How well do first-principles methods describe YBeSiO4(OH) (P21/c)?

Density: calculated: r²SCAN 3.87 g/cm³ | experiment: 3.88 g/cm³ (hingganite)